{"formula": "amorphous phase of In-Ga-Zn-O with 3:1:1 cation stoichiometry", "case": "O atom (bonded to 1 In and 2 Ga; to 2 In and 2 Ga without the defect; 3.00 Å from the defect) at interstitial H (charge -1; as H on metal; nearest metals Zn at 1.6 Å, Ga at 1.8 Å, In at 3.1 Å, In at 3.3 Å and In at 3.3 Å)", "xc": "HSE06 on r²SCAN geometries", "remark": "such values missed their lab check; a learned potential made the glass; usually not the lowest form at this charge", "quadrupole coupling C_Q of ¹⁷O [MHz]": 5.75}